First-principles data

Q: What does r2SCAN meta-GGA give for NbNBr [Pmn2₁]?
A: The mass per unit volume is 4.549 g/cm³, the mean distance to the closest neighbouring atom is 2.134 Å, the lattice parameter a is 3.253 Å, the lattice constant b is 8.380 Å, the cell length c is 5.003 Å and the average Br-site bond length (2 nearest neighbors) is 2.666 Å.

Experiment gives Pd (Fm-3m) a density of 12 g/cm³ (cubic, 293 K).
Task: estimate the r2SCAN meta-GGA result for palladium (Pd) (remark: doubtful).
Answer: mass per unit volume 11.80 g/cm³